First-principles data

Ta3In2Se6 (space group R32, No. 155) by HSE06 (remark: doubtful: this method may have relaxed the cell to another structure than the given one) => V/N 24.5 Å^3/atom
Co2RuSi2 (space group R3m, No. 160) by HISS => calculated energy band gap 0.00 eV
Y2Ni3MnGe4 (space group P-4m2, No. 115), -2.4% equibiaxial strain in (001) by PBEsol+DMFT => calculated energy band gap 0.00 eV
ordered Hf1.5Ti0.5Ru (space group Amm2, No. 38) by rVV10 (remark: doubtful: it includes the strain energy of another functional's geometry) => formation energy from the elements -0.43 eV/atom
Co7Cu (space group Fm-3m, No. 225) by SevenNet-0 (machine-learned potential) => longitudinal sound velocity vl (polycrystalline) 4.835 km/s, polycrystalline shear wave velocity 2.217 km/s, Debye characteristic temperature from elastic data 333.3 K
Co6RuNi (space group Pmm2, No. 25) by MACE-MPA-0 (machine-learned potential) => Voigt–Reuss–Hill shear modulus 97.65 GPa, Hill-averaged Young's modulus 253.8 GPa, Poisson's ratio (Voigt–Reuss–Hill average) 0.300, longitudinal sound velocity vl (polycrystalline) 6.025 km/s, polycrystalline shear wave velocity 3.221 km/s, Debye characteristic temperature from elastic data 477.0 K
Ga3Al2P2Sb3 (space group I-4m2, No. 119), +3% shear, axes [110] and [001] by B1WC => calculated minimum direct band gap 0.946 eV
CuGaSnSe4 (space group Imma), on the lattice of CuAlSnSe4 by HSE06 => calculated energy band gap 0.74 eV; vs experimental value: unstrained CuGaSnSe4 (tetragonal): band gap = 1.42 eV
Pb7S3Se3Te (space group R3m, No. 160), -1% equibiaxial strain in (0001) by r²SCAN => V/N 28.7 Å^3/atom
CaPbTe2 (space group P4/mmm, No. 123), cell parameters taken from CaSnTe2 by r²SCAN => single-crystal elastic constant C33 112.9 GPa, single-crystal elastic constant C44 14.99 GPa, Poisson's ratio (Voigt–Reuss–Hill average) 0.267, longitudinal sound velocity vl (polycrystalline) 3.617 km/s, polycrystalline shear wave velocity 2.041 km/s, Debye characteristic temperature from elastic data 211.3 K
CaCo3CuB (space group P6/mmm, No. 191), +1.5% equibiaxial strain in (0001) by GGA-PBEsol => density of states within about 0.4 eV of the Fermi energy 1.120 states/eV per atom, spin polarisation in the vicinity of the Fermi level -61.79 %, largest local magnetic moment (spin contribution) 0.886 Bohr magnetons, strain energy per atom 3.291 meV atom⁻¹, mean biaxial stress (tension positive) 2.724 GPa
Ru2As2TeSe (space group P-1, No. 2) by MS-B86bl (remark: doubtful: it includes the strain energy of another functional's geometry) => formation energy from the elements -0.44 eV/atom
MnCoGa (space group I4mm, No. 107) by r²SCAN => formation energy from the elements -0.28 eV/atom
Mg2Ge2Se3Te3 (space group Cm) by LDA => calculated energy band gap 0.00 eV
Nb2VC (space group P63/mmc, No. 194) by r²SCAN => ρ_calc 7.133 g/cm³, mean nearest-neighbour (NN) spacing 2.357 Å, lattice constant a 3.093 Å, c-axis length 13.98 Å, average V-site bond length (12 nearest neighbors) 2.972 Å
Cs2SnCl2At2 (space group I4/mmm, No. 139) by SCAN => effective mass of electrons 0.29 mₑ